Calculated properties

PBE+U predicts that a neutral single vacancy in fcc Cu (supercell size: 27 atoms) has an average DOS within approximately ±0.4 eV of the Fermi level of 0.222 states/eV per atom.

DFT (LDA) gives P at the C position in ordered Si1.5Ge0.5C (I-4m2) (1 in every 10 substituted) an average DOS within approximately ±0.4 eV of the Fermi level of 0.194 states/eV per atom.

DFT-PBEsol gives SnGeCSi2 (Cm) an average DOS within approximately ±0.4 eV of the Fermi level of 0.254 states/eV per atom.

SCAN gives Au substituting for Pt (6-fold site) in Pt2HgSe3 (P-3m1) (25% Au) an average DOS within approximately ±0.4 eV of the Fermi level of 0.244 states/eV per atom.

DFT-PBE gives Zr at the Ti position (site 1 of 3) in Ti5CN4 (R-3m) (20% Zr doping) an average DOS within approximately ±0.4 eV of the Fermi level of 0.360 states/eV per atom.

DFT-PBE gives the neutral C vacancy in Zr3CN (R3c) (supercell size: 30 atoms) an average DOS within approximately ±0.4 eV of the Fermi level of 0.656 states/eV per atom.

DFT (r2SCAN) gives a neutral Al-on-Ti antisite in TiNbCuAl5 (P4/mmm) (32-atom cell) an average DOS within approximately ±0.4 eV of the Fermi level of 0.487 states/eV per atom.

optB88-vdW predicts that ordered Zr0.5Ti0.5Si2 (F222) has an average DOS within approximately ±0.4 eV of the Fermi level of 0.375 states/eV per atom.

RPBE gives Bi at the Ge position in A15 Nb3Ge (25% Bi doping) (remark: doubtful) an average DOS within approximately ±0.4 eV of the Fermi level of 0.901 states/eV per atom.

DFT-PBEsol gives Pd at the Ni position in Co2NiAl (I4/mmm) (1 in every 8 substituted) an average DOS within approximately ±0.4 eV of the Fermi level of 1.181 states/eV per atom, a spin polarization ratio near the Fermi energy of -54.42 % and a highest spin magnetic moment among all atomic sites of 1.148 μB.

DFT (LDA) predicts that vanadium at the Ti position in TiNbCN (P3m1) (1 in every 9 substituted) has an average DOS within approximately ±0.4 eV of the Fermi level of 0.339 states/eV per atom.

DFT-PBEsol gives TiNb (Cmmm) an average DOS within approximately ±0.4 eV of the Fermi level of 1.696 states/eV per atom.

GFN1-xTB (tight binding) predicts that a neutral Ge-on-C antisite in Si2CGe (R3m) (28-atom cell) (remark: doubtful: it relaxed to a cell whose proportions differ from the given one's by over 8%) has an average DOS within approximately ±0.4 eV of the Fermi level of 0.140 states/eV per atom.

PW91 predicts that the neutral Ti vacancy in HfZr2Ti2N5 (C2/m) (supercell size: 30 atoms) has an average DOS within approximately ±0.4 eV of the Fermi level of 0.268 states/eV per atom.

rVV10 gives Ni at the Mn position in MnTaSe2Te2 (P-6m2) (1 in every 4 substituted) (remark: not the ground state) an average DOS within approximately ±0.4 eV of the Fermi level of 0.578 states/eV per atom, a spin polarization ratio near the Fermi energy of 4.82 %, a total spin moment per cell of 7.89 μB and a highest spin magnetic moment among all atomic sites of 2.738 μB.

PW91 predicts that As at the S position (site 2 of 3) in TaPtS3Se (P3m1) (1 in every 12 substituted) has an average DOS within approximately ±0.4 eV of the Fermi level of 0.380 states/eV per atom.

DFT-PBEsol gives Tl2VCS (P-6m2) an average DOS within approximately ±0.4 eV of the Fermi level of 0.503 states/eV per atom, a spin polarization ratio near the Fermi energy of 55.08 % and a highest spin magnetic moment among all atomic sites of 0.988 μB.

DFT-PBEsol gives neutral Si on the C site (site 1 of 3) in Si5C3Ge2 (Cm) (supercell size: 30 atoms) an average DOS within approximately ±0.4 eV of the Fermi level of 0.130 states/eV per atom.

GFN1-xTB (tight binding) gives a neutral W interstitial in WNbS2Se2 (P-6m2) (supercell size: 24 atoms) an average DOS within approximately ±0.4 eV of the Fermi level of 0.501 states/eV per atom.

WC predicts that RuNi2Si3 (P-4m2) has an average DOS within approximately ±0.4 eV of the Fermi level of 0.614 states/eV per atom.

DFT (LDA) predicts that Te at the Se position (6-fold site) in Bi2Se (P-3m1) (1 in every 12 substituted) has an average DOS within approximately ±0.4 eV of the Fermi level of 0.561 states/eV per atom.

MS2 predicts that Ni at the Zn position in Ta2ZnS4 (P-3m1) (1 in every 4 substituted) (remark: doubtful) has an average DOS within approximately ±0.4 eV of the Fermi level of 0.182 states/eV per atom and a spin polarization ratio near the Fermi energy of -43.93 %.

DFT-PBEsol gives Ta substituting for W in W2ReO9 (P-3m1) (25% Ta) an average DOS within approximately ±0.4 eV of the Fermi level of 0.112 states/eV per atom.

DFT-PBE gives As at the Ge position (site 1 of 3) in SnSi5C3Ge3 (P1) (1 in every 6 substituted) an average DOS within approximately ±0.4 eV of the Fermi level of 0.165 states/eV per atom.

BLYP predicts that the neutral N vacancy (next to 3 W and 2 Zr) in ZrWN2 (P-6m2) (supercell size: 32 atoms) has an average DOS within approximately ±0.4 eV of the Fermi level of 0.406 states/eV per atom.

DFT-PBEsol gives Ta substituting for Ir in CaIrO3 (Cmcm) (1 in 6) an average DOS within approximately ±0.4 eV of the Fermi level of 0.373 states/eV per atom, a spin polarization ratio near the Fermi energy of -12.12 % and a highest spin magnetic moment among all atomic sites of 0.347 μB.

DFT (LDA) predicts that Hf2CSn MAX phase (remark: doubtful) has an average DOS within approximately ±0.4 eV of the Fermi level of 0.309 states/eV per atom.

DFT (r2SCAN) predicts that the neutral S vacancy (next to 3 W) in WVS4 (P-6m2) (supercell size: 24 atoms) has an average DOS within approximately ±0.4 eV of the Fermi level of 0.210 states/eV per atom, a spin polarization ratio near the Fermi energy of -38.08 %, a total spin moment per cell of 3.722 μB and a highest spin magnetic moment among all atomic sites of 0.851 μB.

DFT (LDA) predicts that the neutral Te vacancy in vulcanite CuTe (Pmmn) (supercell size: 32 atoms) has an average DOS within approximately ±0.4 eV of the Fermi level of 0.433 states/eV per atom.

DFT (LDA) predicts that Sc at the Ca position in CaHgGeSb2 (P-6m2) (12.5% Sc doping) (remark: doubtful: the cells may differ in a second way, such as a distortion that only some of them made, so their differences needn't come from the stated change) has an average DOS within approximately ±0.4 eV of the Fermi level of 0.403 states/eV per atom.

LAK gives HfZr2TiSi4 (Pm) an average DOS within approximately ±0.4 eV of the Fermi level of 0.304 states/eV per atom.

DFT-PBEsol gives TaNb7C2N2 (Pm) an average DOS within approximately ±0.4 eV of the Fermi level of 0.420 states/eV per atom and an energy relative to the composition-weighted average of Nb4CN and Ta4CN in their P21/m forms of -0.319 meV atom⁻¹.